DFT results

We ran vdW-DF2 on trigonal intermetallic Ni5Cu7 in P3m1 (-1.2% (0001) biaxial strain) and found that its net magnetic moment is 0.12 μB per atom.
We ran PBEsol+SOC on orthorhombic lithium indium nickel fluoride Li2InNiF8 in Cmmm and found that its net magnetic moment is 0.08 μB per atom.
When orthorhombic intermetallic CoNi3Cu4 in Cmm2 is calculated with r²SCAN+rVV10, the net magnetic moment is 0.44 μB per atom.
We ran GGA-PBEsol on cubic intermetallic Ru5Co3 in Im-3m (remark: doubtful) and found that its net magnetic moment is 0.41 μB per atom.
We ran mBEEF on CrRh3 in Pm-3m (+2% biaxial strain in the (001) plane) and found that its net magnetic moment is 0.47 μB per atom.
When orthorhombic manganese cobalt antimonide MnCoSb3 in Cmmm (keeping the MnCoBi3 lattice) is calculated with rev-vdW-DF2, the net magnetic moment is 0.68 μB per atom.
We ran LDA (VWN) on bcc iron and found that its net magnetic moment is 2.06 μB per atom. Measurements on it find a saturation moment per atom of 2.2 μB (bulk).
When CuCrS2 in P63/mmc is calculated with vdW-DF, the net magnetic moment is 0.75 μB per atom.
When RbCrSe2 in R-3m (spins up-down-up-down) is calculated with DFT-LDA, the net magnetic moment is 0.00 μB per atom.
We ran optPBE-vdW on Rh2MnIn in P4/mmm (spins parallel) and found that its net magnetic moment is 1.10 μB per atom.
When orthorhombic intermetallic MnFe11Pt2Pd2 in Amm2 (-1.6% (100) biaxial strain) is calculated with GGA-PBEsol, the net magnetic moment is 2.08 μB per atom.
We ran optB88-vdW on cubic intermetallic WNi7 in Fm-3m and found that its net magnetic moment is 0.00 μB per atom.